## Mg14CoMnO16 [Pmmm]
r2SCAN+U shifted to the HSE06 gap results
refractive index at 589 nm (along a): 1.75
refractive index at 589 nm (along b): 1.74
refractive index at 589 nm (along c): 1.77

## AgSc(CO3)2 [C2/c]
r2SCAN shifted to the HSE06 gap results
refractive index at 589 nm (along b): 1.82
refractive index at 589 nm (at 4° from c): 1.84
refractive index at 589 nm (nearly perpendicular to the bc plane): 1.92

## Al4(PO4)3(OH)3 [C2/c]
r2SCAN shifted to the HSE06 gap results
refractive index at 589 nm (at 17° from c): 1.60
refractive index at 589 nm (at 29° from a): 1.61
refractive index at 589 nm (along b): 1.62
expt.: refractive index 1.619 (trolleite, at 589 nm, least principal value)

## orthorhombic KMoF6 [#71]
r2SCAN+U shifted to the HSE06 gap results
refractive index at 589 nm (along a): 1.43
refractive index at 589 nm (along b): 1.44
refractive index at 589 nm (along c): 1.43

## Li3PaV2S6 [C2/m]
r2SCAN shifted to the HSE06 gap results
refractive index at 589 nm (perpendicular to the ab plane): 2.56
refractive index at 589 nm (along b): 3.09
refractive index at 589 nm (along a): 3.10

## triclinic C18H8F16I2N4 [#2]
r2SCAN+rVV10 shifted to the HSE06 gap results
refractive index at 589 nm (at 45° from a): 1.54
refractive index at 589 nm (at 33° from c): 1.71
refractive index at 589 nm (at 46° from a): 2.02

## monoclinic TlPb2BrCl4 [#12]
r2SCAN shifted to the HSE06 gap + spin-orbit coupling results
refractive index at 589 nm (at 16° from c): 2.28
refractive index at 589 nm (along b): 2.41
refractive index at 589 nm (at 36° from a): 2.42

## monoclinic BaFe4InO7 [#4]
r2SCAN+U shifted to the HSE06 gap results
refractive index at 589 nm (at 40° from a): 2.27
refractive index at 589 nm (at 40° from c): 2.36
refractive index at 589 nm (along b): 2.50